{"compound": "BrGaO3Sr2", "space_group": "P4/nmm, no. 129", "system": "at 9 GPa", "method": "HSE06", "theoretical smallest direct gap [eV]": 4.891}
{"compound": "F6MoSr", "space_group": "R-3m, no. 166", "method": "r2SCAN+rVV10", "magnetic moment [μB per atom]": 0.2}
{"compound": "AlGaN2", "space_group": "P3m1", "system": "P3m1 order with 25% unlike pairs", "method": "PBEsol", "theoretical band gap [eV]": 2.7}
{"compound": "BaCdCu2P2", "space_group": "P-3m1, no. 164", "method": "SevenNet-0 (machine-learned potential)", "lowest optical phonon at the zone centre (negative if imaginary) [cm⁻¹]": 62.86}
{"compound": "TiVO4", "space_group": "I-4m2", "system": "+0.75% biaxial strain in the (001) plane", "method": "r2SCAN", "magnetic moment [μB per atom]": 0.2}
{"compound": "Fe3CoN4", "space_group": "P-43m", "method": "AM05", "volume [Å³ per atom]": 9}
{"compound": "Zr3Ni3Al2Ga", "space_group": "Amm2", "method": "MACE-MPA-0 (machine-learned potential)", "shear modulus (Hill average) [GPa]": 52.99, "Young's modulus (Hill average) [GPa]": 140.6, "Poisson's ratio (Hill average)": 0.327, "longitudinal speed of sound in a polycrystal [km/s]": 5.572, "transverse speed of sound in a polycrystal [km/s]": 2.826, "elastic Debye temperature [K]": 374.7}
{"compound": "As2In5N3", "space_group": "I4/mmm, no. 139", "system": "at 6 GPa", "method": "r2SCAN", "change in volume [%]": -6.170}
{"compound": "As2CCs2", "space_group": "I4/mmm, no. 139", "method": "PBEsol", "remark": "doubtful", "lattice constant c [Å]": 10.28}
{"compound": "C6N4", "space_group": "Pm-3m, no. 221", "method": "DD-RSH-CAM", "theoretical smallest direct gap [eV]": 5.591}
{"compound": "C7H8O", "space_group": "P21", "method": "N12", "theoretical smallest direct gap [eV]": 4.270}
{"compound": "ordered Ti3Al0.5In0.5N", "space_group": "P4/mmm, no. 123", "method": "r2SCAN", "density [g/cm³]": 5.304, "mean distance to the nearest neighbour [Å]": 2.231, "lattice constant a [Å]": 4.182, "lattice constant c [Å]": 8.181, "mean distance from the Al site to its 12 nearest neighbours [Å]": 2.872}